InSbSeTe<sub>2</sub> [R-3m, No. 166], R-3m chemical order, 0% hetero-pairs by PET-OMat-S (machine-learned potential) (remark: doubtful: it includes the strain energy of another functional's geometry) => energy relative to the R-3m order with 33% unlike pairs 2.220 meV/atom